First-principles data

- Hf2TiW3C2 [P3m1], +0.75% biaxial strain in the (0001) plane: vdW-DF-cx calculated bandgap 0.00 eV
- NiZn2Ag3Na3O6 [P31m]: vdW-DF2 total magnetic moment per atom 0.19 μB per atom